## homogeneous gas reaction in which CuCl oxidatively adds H2O to afford CuH(OH)Cl
ωB97M-V//ωB97X-D3(BJ) results
Eckart tunneling factor at the highest transition state (100 °C, triplet path): 2.8
Eckart tunneling factor at the highest transition state (200 °C, triplet path): 1.9
Eckart tunneling factor at the highest transition state (300 °C, triplet path): 1.5
Eckart tunneling factor at the highest transition state (400 °C, triplet path): 1.3

## the gas-phase ligand exchange CrO2Cl2 + Al(CH3)3 → CrO2(CH3)Cl + Al(CH3)2Cl
ωB97M-V//ωB97X-D3(BJ) results
Eckart tunneling factor at the highest transition state (100 °C): 1
Eckart tunneling factor at the highest transition state (200 °C): 1
Eckart tunneling factor at the highest transition state (300 °C): 1
Eckart tunneling factor at the highest transition state (400 °C): 1

## homogeneous gas reaction in which Ir(CH2CHCH2)(CO)2 oxidatively adds HCl to afford IrH(CH2CHCH2)Cl(CO)2
ωB97M-V//ωB97X-D3(BJ) results
Eckart tunneling factor at the highest transition state (100 °C): 1.3
Eckart tunneling factor at the highest transition state (200 °C): 1.2
Eckart tunneling factor at the highest transition state (300 °C): 1.1
Eckart tunneling factor at the highest transition state (400 °C): 1.1

## homogeneous gas reaction in which IrCl(CO)3 oxidatively adds Si2H6 to afford Ir(SiH3)2Cl(CO)3
ωB97M-V//ωB97X-D3(BJ) results
Eckart tunneling factor at the highest transition state (100 °C): 1
Eckart tunneling factor at the highest transition state (200 °C): 1
Eckart tunneling factor at the highest transition state (300 °C): 1
Eckart tunneling factor at the highest transition state (400 °C): 1

## the gas-phase ligand exchange Al(CH3)2Cl + SiH3N(CH3)2 → Al(N(CH3)2)(CH3)Cl + SiH3CH3
ωB97M-V//ωB97X-D3(BJ) results
Eckart tunneling factor at the highest transition state (100 °C): 1.1
Eckart tunneling factor at the highest transition state (200 °C): 1
Eckart tunneling factor at the highest transition state (300 °C): 1
Eckart tunneling factor at the highest transition state (400 °C): 1

## the gas-phase reaction MoCl5 + Si(OH)(CH3)(OSiH3)2 → Mo(OSi(CH3)(OSiH3)2)Cl4 + HCl, second reactant: a molecular model of a silanol beside a methyl; surface modeled: a low-k organosilicate
ωB97M-V//ωB97X-D3(BJ) results
Eckart tunneling factor at the highest transition state (100 °C): 1
Eckart tunneling factor at the highest transition state (200 °C): 1
Eckart tunneling factor at the highest transition state (300 °C): 1
Eckart tunneling factor at the highest transition state (400 °C): 1

## the gas-phase reaction SiCl3(CH2CH2CH3) + Si(OH)(NH2)3 → Si(NH2)3(OSiCl2(CH2CH2CH3)) + HCl, second reactant: a molecular model of a silanol on nitride; surface modeled: silicon nitride
ωB97M-V//ωB97X-D3(BJ) results
Eckart tunneling factor at the highest transition state (100 °C): 1
Eckart tunneling factor at the highest transition state (200 °C): 1
Eckart tunneling factor at the highest transition state (300 °C): 1
Eckart tunneling factor at the highest transition state (400 °C): 1

## homogeneous gas reaction in which PtCl2(CO) oxidatively adds CH3CH2I to afford Pt(C2H5)Cl2I(CO)
ωB97M-V//ωB97X-D3(BJ) results
Eckart tunneling factor at the highest transition state (100 °C): 1
Eckart tunneling factor at the highest transition state (200 °C): 1
Eckart tunneling factor at the highest transition state (300 °C): 1
Eckart tunneling factor at the highest transition state (400 °C): 1

## the gas-phase silylation Ti(N(CH3)2)3Cp + Si2H6 → Ti(N(CH3)2)2(SiH3)Cp + SiH3N(CH3)2
ωB97M-V//ωB97X-D3(BJ) results
Eckart tunneling factor at the highest transition state (100 °C): 1
Eckart tunneling factor at the highest transition state (200 °C): 1
Eckart tunneling factor at the highest transition state (300 °C): 1
Eckart tunneling factor at the highest transition state (400 °C): 1

## gas-phase reaction Ru(C2H5)Cp(CO) + SiH3NHSiH3 → RuH(N(SiH3)2)(C2H5)Cp(CO), second reactant: a molecular model of an imide bridge; surface modeled: silicon nitride
ωB97M-V//ωB97X-D3(BJ) results
Eckart tunneling factor at the highest transition state (100 °C): 1.8
Eckart tunneling factor at the highest transition state (200 °C): 1.5
Eckart tunneling factor at the highest transition state (300 °C): 1.3
Eckart tunneling factor at the highest transition state (400 °C): 1.2

## gas-phase ligand exchange Rh(C2H4)2Cp + Al(CH3)3 → Rh(C2H4)2(CH3) + Al(CH3)2Cp
ωB97M-V//ωB97X-D3(BJ) results
Eckart tunneling factor at the highest transition state (100 °C): 1
Eckart tunneling factor at the highest transition state (200 °C): 1
Eckart tunneling factor at the highest transition state (300 °C): 1
Eckart tunneling factor at the highest transition state (400 °C): 1

## the gas-phase ligand exchange MoOCl3 + Si2H6 → MoH(O)Cl2 + SiH3SiH2Cl
ωB97M-V//ωB97X-D3(BJ) results
Eckart tunneling factor at the highest transition state (100 °C): 1
Eckart tunneling factor at the highest transition state (200 °C): 1
Eckart tunneling factor at the highest transition state (300 °C): 1
Eckart tunneling factor at the highest transition state (400 °C): 1